Calculations on diffusive transport of tin in the bulk of ruthenium with r²SCAN (remark: this method missed its lab check) yield an energy of the substitutional Sn above the most stable state of Sn there of 0.00 eV and an energy of the pair of substitutional Sn and a vacancy on Ru sites above the most stable state of Sn there of 2.25 eV. With RPBE, we obtain for tin diffusion along the Σ11 (113)[1-10] symmetric tilt grain boundary in face-centered cubic iridium (remark: the same calculation in r2SCAN missed its lab check) an energy of the substitutional Sn above the most stable state of Sn there of 0.00 eV and an energy of the pair of substitutional Sn and a vacancy on Ir sites above the most stable state of Sn there of 0.46 eV.